compound	system	method	remark	result
antipolar orthorhombic ZrO2 (space group Pbca) doped with Al on 6.25% of cation sites and compensating vacancies on 1.56% of O sites, dopants filling successive adjacent cation planes stacked along the polar-phase b axis	stress-free, Zr30Al2O63 cell	HSE06 on r2SCAN+rVV10 geometries	not checked against measurements	calculated band gap Eg (counting any defect levels) 5.21 eV
monoclinic (P21/c) Hf0.5Zr0.5O2 with C on 1.56% of the anion sites and compensating vacancies on 1.56% of the O sites	stress-free, one quasi-random Hf16Zr16CO62 cell	hybrid DFT (HSE06)	not checked against measurements	calculated band gap Eg (counting any defect levels) 3.69 eV
antiparallel (AP) GaSe-type InS on SnSe2, stacked AbC BaaB from bottom to top	sites lettered from the bottom, anions in capitals, strained to a common lattice	rev-vdW-DF2	not checked against measurements	calculated band gap Eg 0.69 eV
antiparallel bilayer of GaSe-type AlSe on GaSe in AbbA CbbC stacking	sites lettered from the bottom, anions in capitals, strained to a common lattice	HSE06 on r2SCAN+rVV10 geometries	not checked against measurements	calculated band gap Eg 2.29 eV